DFT results

Crystal & Space group & System & Method & Remark & Result \\
\hline
Ni-In-Sn compound Ni$_9$InSn$_2$ & #123 & - & PET-OMat-S (machine-learned potential) & - & elastic constant C44 94.21 GPa; Poisson's ratio (Hill average) 0.309; longitudinal speed of sound in a polycrystal 5.239 km/s; transverse speed of sound in a polycrystal 2.752 km/s; elastic Debye temperature 390.4 K \\
TiSn$_3$O$_8$ (titanium tin oxide) & #71 & +2% biaxial strain in the (001) plane & PBEsol & - & calculated smallest direct gap 1.522 eV \\
SrBi$_2$SnO$_6$ (strontium bismuth tin oxide) & #146 & - & EV93 & doubtful & hole mass (harmonic mean over directions) 7.400 m_e \\
Au-Zn-Al compound Au$_4$Zn$_2$Al & #139 & +1.6% biaxial strain in the (001) plane & r2SCAN & doubtful & energy relative to the unstrained cell 1.576 meV/atom \\